Computed values

Q: What does B3LYP give for a carbon-for-nitrogen substitution (site 1 of 3) in rhombohedral N5Sc4Y [#166] (1 in 15) (remark: doubtful)?
A: The total magnetization of the cell is 0.333 μ_B and the max. atomic spin moment m_s is 0.132 μ_B.

Q: What does HSE06 hybrid DFT give for an iridium-for-zinc substitution in LiNbO3-type zinc metatitanate (1 in 8) (remark: doubtful: it includes the strain energy of another functional's geometry)?
A: The substitution energy is 4.2 eV.

Q: What does GGA-PBEsol give for cubic Fe3Sn [#221] (remark: doubtful)?
A: The mean density of states in a window of roughly ±0.2 eV centred on E_F is 0.825 states/eV per atom, the mean carrier speed at the Fermi energy is 2.908 10⁵ m/s and the spin polarisation in the vicinity of the Fermi level is -26.97 %.

Task: estimate the HSE06 hybrid DFT result for a neutral vacant nitrogen site (site 1 of 4) in monoclinic CHf4N3 [#12] (48-atom cell).
Answer: mean density of states in a window of roughly ±0.4 eV centred on E_F 0.234 states/eV per atom

Q: What does vdW-DF3-opt2 give for a nitrogen-for-oxygen substitution (site 7 of 9) in monoclinic NbO4Ti [#8] (8.33% N) (remark: doubtful: the result may have an error that comes from the set-up or the analysis)?
A: The mean density of states in a window of roughly ±0.4 eV centred on E_F is 0.488 states/eV per atom.

Task: estimate the GGA-PBEsol result for Ti5Co2 [P-1].
Answer: mean density of states in a window of roughly ±0.4 eV centred on E_F 1.098 states/eV per atom

Q: What does PET-OMAD-S (machine-learned potential) give for YRh3P [I4mm]?
A: The Hill-averaged shear modulus G_H is 59.87 GPa, the Young's modulus E in the Hill approximation is 161.3 GPa, the C11 is 228.6 GPa, the C12 is 133.6 GPa, the C13 is 149.8 GPa and the C33 is 265.1 GPa.

Task: estimate the r2SCAN meta-GGA result for a neutral Cs-on-K antisite in Cs2RbK2CuSb2 [R-3m] (32-atom cell).
Answer: calculated width of the largest electronic gap close to E_F 1.435 eV and calculated HOMO-LUMO energy gap ΔE_HL 1.435 eV

Q: What does HSE06 hybrid DFT give for a copper-for-gold substitution (site 1 of 3) in orthorhombic Au4Ga3La2Si [#21] (1 in 12)?
A: The mean density of states in a window of roughly ±0.4 eV centred on E_F is 0.407 states/eV per atom.

Q: What does HSE06 hybrid DFT give for a sheet of UO2Cl?
A: The calculated E_g is 2.4 eV.

Q: What does SevenNet-l3i5 (machine-learned potential) give for orthorhombic HfO8SiSn2 [#71]?
A: The bulk modulus K is 192 GPa.

Q: What does DFT-LDA give for MnAl [Pm-3m]?
A: The mean density of states in a window of roughly ±0.4 eV centred on E_F is 0.991 states/eV per atom, the spin polarisation in the vicinity of the Fermi level is -74.66 % and the max. atomic spin moment m_s is 1.746 μ_B.
When MnAl (τ, P4/mmm) is measured, the ordered moment is 1.94 μB (for Mn).